DFT results

gaseous ZnMe(O2CH) (name: (formato)(methyl)zinc) was studied in binary-encounter-Bethe (BEB) theory on Hartree-Fock orbitals with an ωB97M-V threshold (remark: not checked against measurements), where its total electron-impact ionization cross section at 12 eV equals 0.169 Å², its total electron-impact ionization cross section at 15 eV equals 0.803 Å², its total electron-impact ionization cross section at 20 eV equals 2.59 Å², its total electron-impact ionization cross section at 30 eV equals 5.61 Å², its total electron-impact ionization cross section at 50 eV equals 8.55 Å² and its total electron-impact ionization cross section at 70 eV equals 9.53 Å².